At the HSE06 level, LiAlTe2 (I-42d) shows a computed least direct gap of 3.13 eV and a computed band gap with spin-orbit coupling of 2.89 eV.